DFT results

At the SevenNet-l3i5 (machine-learned potential) level, YScSi(100) surface in I4/mmm (4.2 Å slab) shows a surface energy γ of 0.98 J/m².
At the PBEsol level, Sr2SiO4 in Fddd (remark: doubtful) shows an orientationally averaged effective hole mass (harmonic average) of 2.153 m₀.
At the optB88-vdW level, ordered In0.4Ga0.6P(100) surface in I-4m2 (7.9 Å slab) (remark: doubtful: it includes the strain energy of another functional's geometry) shows a surface energy γ of 0.82 J/m².
At the PET-MAD-S 1.6 (machine-learned potential) level, YZrSe3(010) surface in P21/m (3.8 Å slab) shows a surface energy γ of 0.45 J/m².